First-principles data

Q: What does DFT-PBEsol give for SrSn2Te3 (#164)?
A: The lowest optical phonon at the zone centre (negative if imaginary) is 50.69 cm⁻¹.

Q: What does DFT-PBEsol give for Zr3CuAu2Ga3Sn3 (P-1)?
A: The lowest optical phonon at the zone centre (negative if imaginary) is 35.90 cm⁻¹.

Q: What does DFT-PBEsol give for BeZn4SeTe4 (#44) (under biaxial strain of +1.5% in the (001) plane)?
A: The lowest optical phonon at the zone centre (negative if imaginary) is 47.03 cm⁻¹, the mean electronic relative permittivity is 8.531 and the long-wavelength refractive index (mean over directions) is 2.921.

Q: What does optPBE-vdW give for Ga4P3Sb (#38)?
A: The lowest optical phonon at the zone centre (negative if imaginary) is 49.26 cm⁻¹.

Task: estimate the DFT (r2SCAN) result for BaLa2ZnS5 (#140).
Answer: lowest optical phonon at the zone centre (negative if imaginary) 62.66 cm⁻¹, mean electronic relative permittivity 6.255 and long-wavelength refractive index (mean over directions) 2.501

Task: estimate the hybrid DFT (HSE06) result for IrNi (#59).
Answer: lowest optical phonon at the zone centre (negative if imaginary) 121.5 cm⁻¹

Task: estimate the DFT-PBEsol result for Ca3SbBrCl2 (#123).
Answer: lowest optical phonon at the zone centre (negative if imaginary) 33.17 cm⁻¹, mean electronic relative permittivity 4.998 and long-wavelength refractive index (mean over directions) 2.236

Q: What does DFT-PBEsol give for half-Heusler TiCoAs (#216)?
A: The lowest optical phonon at the zone centre (negative if imaginary) is 258.4 cm⁻¹, the mean electronic relative permittivity is 18.97, the long-wavelength refractive index (mean over directions) is 4.356 and the birefringence (extraordinary less ordinary index) is 0.000.

Q: What does AM05 give for BaFeRhP2 (#119)?
A: The lowest optical phonon at the zone centre (negative if imaginary) is 93.91 cm⁻¹.

Task: estimate the hybrid DFT (HSE06) result for MoFe3Si2 (P4/mmm) (+1.6% uniaxial strain along [001], other dimensions held).
Answer: lowest optical phonon at the zone centre (negative if imaginary) 142.0 cm⁻¹

Task: estimate the PET-MAD-S 1.6 (machine-learned potential) result for RbLiTeF6 (#149).
Answer: lowest optical phonon at the zone centre (negative if imaginary) -110.1 cm⁻¹

Task: estimate the DFT-PBEsol result for Zn4SSe3 (#156) (under biaxial strain of -1% in the (0001) plane).
Answer: lowest optical phonon at the zone centre (negative if imaginary) 42.70 cm⁻¹, mean electronic relative permittivity 6.937 and long-wavelength refractive index (mean over directions) 2.634

Task: estimate the MACE-MPA-0+D3(BJ) (machine-learned potential) result for Al2Ga2SbAs3 (#25) (under biaxial strain of -0.75% in the (001) plane).
Answer: lowest optical phonon at the zone centre (negative if imaginary) 57.13 cm⁻¹

Task: estimate the PET-OMat-S (machine-learned potential) result for B2 IrAl (Pm-3m) (-2.25% uniaxial strain along [001], other dimensions held).
Answer: lowest optical phonon at the zone centre (negative if imaginary) 292.9 cm⁻¹

Q: What does DFT (r2SCAN) give for CdHgSeTe (#6) (under uniaxial strain of +1.6% in the [001] direction, other dimensions fixed)?
A: The lowest optical phonon at the zone centre (negative if imaginary) is 20.02 cm⁻¹.

Task: estimate the rev-vdW-DF2 result for AuAs (P4/nmm) (on the lattice of InAs).
Answer: lowest optical phonon at the zone centre (negative if imaginary) -56.00 cm⁻¹

Task: estimate the PET-OMat-S (machine-learned potential) result for Ta3NbN2 (#156).
Answer: lowest optical phonon at the zone centre (negative if imaginary) 47.21 cm⁻¹

Q: What does optB88-vdW give for Hf2GeN (#194)?
A: The lowest optical phonon at the zone centre (negative if imaginary) is 64.63 cm⁻¹.

Q: What does PET-OMAD-S (machine-learned potential) give for double perovskite cesium sodium indium chloride?
A: The lowest optical phonon at the zone centre (negative if imaginary) is 21.74 cm⁻¹.

Q: What does MACE-MPA-0 (machine-learned potential) give for CaAg2 (#74) (under biaxial strain of -3% in the (010) plane)?
A: The lowest optical phonon at the zone centre (negative if imaginary) is 39.20 cm⁻¹.

Q: What does MACE-MPA-0 (machine-learned potential) give for TaVCu6Zn4 (#139) (at p = 5 GPa)?
A: The lowest optical phonon at the zone centre (negative if imaginary) is 83.02 cm⁻¹.

Q: What does hybrid DFT (HSE06) give for PbCd2ZnSe4 (#6) (under biaxial strain of -2.4% in the (001) plane)?
A: The lowest optical phonon at the zone centre (negative if imaginary) is 21.65 cm⁻¹.

Task: estimate the DFT (r2SCAN) result for Na2LiTaS4 (#111) (uniaxially strained by -2% along [100]).
Answer: lowest optical phonon at the zone centre (negative if imaginary) 37.99 cm⁻¹

Task: estimate the DFT (r2SCAN) result for CaYSeS (#160) ([0001]–[1-100] shear strain: +2.4%).
Answer: lowest optical phonon at the zone centre (negative if imaginary) 149.8 cm⁻¹

Task: estimate the DFT-PBEsol result for CdZn3Se4 (#215).
Answer: lowest optical phonon at the zone centre (negative if imaginary) 51.73 cm⁻¹, mean lattice thermal conductivity at 300 K 8.921 W/(m K) and mean lattice thermal conductivity at 300 K with a single isotope of each element 9.162 W/(m K)

Task: estimate the hybrid DFT (HSE06) result for CaNi2Si2N (I4/mmm).
Answer: lowest optical phonon at the zone centre (negative if imaginary) 147.2 cm⁻¹

Task: estimate the SevenNet-0 (machine-learned potential) result for ErZnAsO (#166).
Answer: lowest optical phonon at the zone centre (negative if imaginary) 50.98 cm⁻¹

Q: What does SevenNet-l3i5 (machine-learned potential) give for K2MoO2S2 (potassium dithiomolybdate) (#15)?
A: The lowest optical phonon at the zone centre (negative if imaginary) is 41.01 cm⁻¹.

Q: What does DFT (r2SCAN) give for Hf3Sn (#221) (fixed Ti3Sn cell)?
A: The lowest optical phonon at the zone centre (negative if imaginary) is 157.9 cm⁻¹.

Task: estimate the DFT (r2SCAN) result for Zn2Hg2Se3Te (P3m1) (on the lattice of Cd2Hg2Se3Te).
Answer: lowest optical phonon at the zone centre (negative if imaginary) 23.01 cm⁻¹

Task: estimate the vdW-DF2 result for InVO4 (indium vanadate) (#216).
Answer: lowest optical phonon at the zone centre (negative if imaginary) -83.42 cm⁻¹

Task: estimate the DFT (r2SCAN) result for CsAgHfF6 (#149).
Answer: lowest optical phonon at the zone centre (negative if imaginary) 18.87 cm⁻¹, mean electronic relative permittivity 2.018, long-wavelength refractive index (mean over directions) 1.421 and birefringence (extraordinary less ordinary index) -0.048